First-principles data

Task: estimate the TASK on r2SCAN geometries result for hydrogen-doped GeO2 in the rutile (P42/mnm) structure (H on 1.04% of O sites, 7.5×10²⁰ H atoms per cm³) (regularly spaced neutral dopants, constrained to the pristine r2SCAN cell, no SO coupling) (remark: not checked against measurements).
Answer: shift of the valence band edge on doping (aligned at the host's cores) -0.030 eV, spectral weight kept by the valence band edge 97 %, share of the valence band edge on H 0.0 %, shift of the conduction band edge on doping (aligned at the host's cores) 0.082 eV, spectral weight kept by the conduction band edge 98 % and share of the conduction band edge on H 0.6 %

Q: What does r2SCAN+rVV10//rev-vdW-DF2 give for the reaction H2O* + O* → 2 OH* on Ni/Si-terminated NiSi(111) precovered with 13.0 O per nm² (1.16 nm² of surface per periodic cell) (remark: the same calculation in rev-vdW-DF2 missed its lab check on clean surfaces' barriers; the surface itself rearranges; the layer rearranges into a lower form than its reference; an adsorbed state may be short-lived; the layer has a lower arrangement that the search missed; may include a further rebuilding of the surface; the products may have a lower form, or attract; the top lies below the separated reactants or products)?
A: The reverse activation barrier from the separately adsorbed products is -1.35 eV.

Task: estimate the PBEsol on HSE06 geometries result for a complex of Ge incorporated on the Al sublattice and B incorporated on the Al sublattice (GeAl–BAl) in 2H-aluminium nitride (charge 0, spin 1/2, about C1 symmetry, nucleus: B with 4 N at 1.58 to 1.69 Å, part of the defect, 3.14 Å from the atom with the most spin) (remark: this charge is never the stable one).
Answer: isotropic ¹¹B hyperfine coupling a 24.9 MHz, axial ¹¹B hyperfine coupling b (A∥ = a + 2b) 2.40 MHz, quadrupole coupling eQVzz/h of ¹¹B -0.38 MHz and net spin on the atom (in its Voronoi cell) 0.021 electrons

Q: What does r2SCAN with a full core hole give for an O atom (neighbours Ga at 1.81 Å (which has 4 O), Ga at 1.83 Å (4 O), Zn at 2.08 Å (5 O); 2.68 Å from the defect) at an O vacancy (charge 0; the missing O was bonded to 3 Ga; nearest metals Ga at 1.6 Å, Ga at 1.7 Å, Ga at 2.3 Å, Ga at 3.2 Å and Ga at 3.3 Å) in amorphous GaZnO_x (Ga/Zn = 5/1) (broadening of 1 eV, energy axis shifted so the ZnO peak matches experiment) (remark: such values missed their lab check; a learned potential made the glass; includes a lasting rearrangement of the glass)?
A: The onset of the O K-edge absorption (where the cross-section reaches 0.25 Mb) is 532.01 eV, the centroid of the O K-edge absorption (over 528 to 548 eV) is 539.20 eV, the peak energy of the O K-edge absorption (1st of 4 peaks) is 534.6 eV, the peak energy of the O K-edge absorption (2nd of 4 peaks) is 538.1 eV, the peak energy of the O K-edge absorption (3rd of 4 peaks) is 540.0 eV and the peak energy of the O K-edge absorption (4th of 4 peaks) is 547.1 eV.

Q: What does TASK on r2SCAN geometries give for Ce-doped cubic SrTiO3 (Pm-3m) with 6.25% of the Sr sites substituted (1.0×10²¹ cm⁻³) (regularly spaced neutral dopants, constrained to the pristine r2SCAN cell, no SO coupling) (remark: not checked against measurements; forms that distort the whole host were lower)?
A: The mean energy of the lowest minority-spin Ce f level in the conduction band (above the valence band edge) is 4.24 eV, the bottom of the lowest minority-spin Ce f level in the conduction band (above the valence band edge) is 4.06 eV, the top of the lowest minority-spin Ce f level in the conduction band (above the valence band edge) is 4.68 eV, the filling of the lowest minority-spin Ce f level in the conduction band is 0.0 % and the share on Ce of the lowest minority-spin Ce f level in the conduction band is 65 %.

Q: What does PBE0-D3(BJ)/SMD//B3LYP-D4 give for SiO2 etching in water (cluster Si(OSiH3)(OH)F-OSiH3, Si-O bond broken by 2 HF) (reactants plus 3 explicit H2O, preformed etchant complex conc. 1 M, associative mechanism, alt. to lowest path found) (remark: this method missed its lab check)?
A: The Gibbs energy barrier at 25 °C (largest rise from the reactants or any minimum reached first) is 53.2 kJ/mol.

Q: What does ωB97M-V//ωB97X-D3(BJ) give for the gas-phase dissociative ionization e⁻ + TaCl3(NMe2) → TaCl3 + NMe2⁺ (rearranged) + 2 e⁻ (remark: not checked against measurements; a ground state's spin is unsure; spin-contaminated)?
A: The thermochemical threshold energy at 0 K is 9.45 eV.

Q: What does harmonic transition-state theory on r2SCAN+rVV10//rev-vdW-DF2 give for the CCCC(C)O* → CCCCC* + O* step on the (001) face of Al/Cu-terminated η2-CuAl, indexed with b < c < a (remark: the same calculation in rev-vdW-DF2 missed its lab check on barriers; the surface itself rearranges)?
A: The log10 of the forward rate constant in s⁻¹ (200 °C) is 1.2, the log10 of the forward rate constant in s⁻¹ (300 °C) is 3.4, the log10 of the forward rate constant in s⁻¹ (400 °C) is 4.9 and the log10 of the backward rate constant in s⁻¹ (300 °C, per site at unit coverages) is -2.0.